HSE06 run on baddeleyite (O2Zr), Sc–Cl complex (Sc(Zr)–Cl(O)), defect charge -1, S = 1/2, O position (3 × Zr, d_avg = 2.09 Å), ~C1 point symmetry finished: total chlorine spin population = 0.01 electrons, total oxygen spin population = 0.28 electrons, total scandium spin population = 0.00 electrons, total zirconium spin population = 0.70 electrons